When phosphorus occupying an indium lattice site near the interface of Al<sub>2</sub>O<sub>3</sub> on In-terminated InP(001) (distance into InP from interface 1 of 0.9 Å, interface 1 being the upper (001) face of InP with cation termination, against Al<sub>2</sub>O<sub>3</sub>, neighbours 2 O + 2 P) is calculated with HISS (remark: one site in one model; includes a wider rearrangement of the stack; a charge may be bound only by the small cell; the same calculation in HSE06 missed its lab check), the defect effective U parameter centered on charge state +1 is -0.52 eV.
We ran r2SCAN on interstitial H near the interface of Al2O3 on cation-terminated In0.5Ga0.5As(001) (4.3 Å into the In0.5Ga0.5As from interface 1, the upper cation-terminated (001) face of In0.5Ga0.5As against Al2O3, bonded to 1 As at charge +1, bonded to 1 Ga at charge -1) (remark: one site in one model; its depth differs with its charge; the same calculation in HSE06 missed its lab check) and found that its defect effective U parameter centered on charge state 0 is -0.62 eV.
When a Ga vacancy near the interface of pseudomorphic In0.5Ga0.5As on InP(001) (8.1 Å into the In0.5Ga0.5As from interface 1, at a site bonded to 4 As) is calculated with HISS (remark: one site in one model; the defect moves or rebonds away from this site; not converged with the cell's size; a broken-symmetry spin state; the same calculation in HSE06 missed its lab check), the defect effective U parameter centered on charge state 0 is -0.55 eV.
When an O vacancy near the interface of HfO2 on GaN(0001) (3.5 Å into the amorphous HfO2 from interface 2, the N face, (000-1), of GaN against HfO2, at a site bonded to 4 Hf) is calculated with TASK (remark: one site in one model; includes a wider rearrangement of the stack; a nearby site is lower; a lower state of another sort isn't counted; not converged with the cell's size; a lower structure may be missing; the same calculation in HSE06 missed its lab check), the defect effective U parameter centered on charge state +1 is -1.20 eV.
When H_i near the a-La<sub>2</sub>O<sub>3</sub>/a-SiO<sub>2</sub> interface (3.0 Å deep in the a-La<sub>2</sub>O<sub>3</sub> layer measured from interface 2, with bonds to 1 La and 1 O when charged +1, and to 3 La when charged -1) is calculated with HSE06 (remark: one site in one model; the H stays a proton, with its electrons on the stack's own atoms; not converged with the cell's size; its depth differs with its charge; this method missed its lab check), the defect effective U parameter centered on charge state 0 is -3.22 eV.
We ran HSE06 on a P vacancy near the interface of HfO2 on In-terminated InP(001) (8.0 Å into the InP from interface 1, the upper cation-terminated (001) face of InP against HfO2, at a site bonded to 4 In) (remark: one site in one model; not converged with the cell's size; this method missed its lab check) and found that its defect effective U parameter centered on charge state +2 is -0.44 eV, its defect effective U parameter centered on charge state +1 is 1.17 eV and its defect effective U parameter centered on charge state 0 is -0.23 eV.
We ran TASK on O-site N near the a-HfO<sub>2</sub>/a-InGa<sub>3</sub>Zn<sub>2</sub>O<sub>8</sub> interface (layer: amorphous InGa<sub>3</sub>Zn<sub>2</sub>O<sub>8</sub>, distance from interface 1: 1.5 Å, bonded atoms: 2 Ga + 1 Hf) (remark: one site in one model; includes a wider rearrangement of the stack; not converged with the cell's size; an unsure charge correction; the same calculation in HSE06 missed its lab check) and found that its defect effective U parameter centered on charge state +1 is 1.24 eV.
We ran r2SCAN on N on O's site near the interface of amorphous SiO2 on amorphous InGaZnO4 (0.3 Å into the amorphous SiO2 from interface 1, at a site bonded to 1 In + 1 Si + 1 Zn) (remark: one site in one model; includes a wider rearrangement of the stack; not converged with the cell's size; the same calculation in HSE06 missed its lab check) and found that its defect effective U parameter centered on charge state +2 is -0.64 eV, its defect effective U parameter centered on charge state +1 is 0.54 eV and its defect effective U parameter centered on charge state 0 is 0.31 eV.
When O interstitial in 2:1:2 (In:Ga:Zn) amorphous In-Ga-Zn oxide (site hosting a peroxide anion at net defect charge 0, cation–O distances 1.95 Å (Zn) and 2.14 Å (In) for one atom, 2.17 and 2.34 Å (both In) for the other) is calculated with HSE06 (remark: a learned potential made the glass; not checked against measurements, and a related check on crystals missed; a single hole may be bound too weakly; one site in one model), the effective correlation energy U_eff is -0.78 eV.
When interstitial O in non-crystalline Ga-Zn oxide of metal ratio Ga:Zn = 5:1 (site hosting a peroxo group at defect charge 0, one O having Ga and Zn neighbors at 2.00 and 2.32 Å respectively, its partner two Ga at 1.89 and 1.93 Å) is calculated with HISS (remark: a learned potential made the glass; not checked against measurements, and a related check on crystals missed; a single hole may be bound too weakly; one site in one model), the effective correlation energy U_eff is -0.35 eV.
We ran HISS on an N vacancy near the interface of Si3N4 on the polar faces of Al0.25Ga0.75N (5.9 Å into the Al0.25Ga0.75N from interface 2, the N face, (000-1), of Al0.25Ga0.75N against Si3N4, at a site bonded to 2 Al + 2 Ga) (remark: one site in one model; the same calculation in HSE06 missed its lab check) and found that its defect effective U parameter centered on charge state 0 is 0.09 eV.
We ran HISS on a near-interface V_Si at the polar faces of 4H-SiC under nitrided SiO<sub>2</sub> (0.6 Å into the 4H-SiC from interface 1, the Si face, (0001), of 4H-SiC against nitrided SiO2, at a site bonded to 3 C + 1 N) (remark: one site in one model; the defect moves or rebonds away from this site; a broken-symmetry spin state; the same calculation in HSE06 missed its lab check) and found that its defect effective U parameter centered on charge state 0 is -0.45 eV and its defect effective U parameter centered on charge state -1 is 0.60 eV.